First-principles data

Compound	Symmetry	Case	Method	Result	experiment
monoclinic ordered Ti₀.₅Zr₀.₅O₂	C2/m	uniaxially strained by +3% along [001]	RS-DDH	589 nm reflectivity 12.40 %; n(589 nm) 2.087; extinction coefficient k at 589 nm 0.000; n(193 nm) 2.499; extinction coefficient k at 193 nm 1.230	Ti0.5Zr0.5O2 (Pbcn): refractive index = 2.2 (film, at 500 nm)
monoclinic MgZnSiO₄	Cm	-	HSE06+BSE	589 nm reflectivity 9.016 %; n(589 nm) 1.858	-